First-principles data

K2AuCoO4 (space group Pm) by HLE17 => highest spin magnetic moment among all atomic sites 1.705 μ_B
rock salt bismuth monoselenide by MGGAC => average DOS within approximately ±0.2 eV of the Fermi level 0.801 states/eV per atom, average vF 8.889 10⁵ m/s